First-principles data

BaCuP(10-12) surface in P6_3/mmc; r2SCAN (remark: on (10−12), C next to Ba, H to P); dissociative chemisorption energy of CH4 with fragments on neighbouring sites at the r²SCAN level 0.80 eV
SrO2 in I4/mmm, (100) surface; r2SCAN (remark: on (100), next to O); dissociative chemisorption energy of CH4 with fragments on neighbouring sites at the r²SCAN level -2.53 eV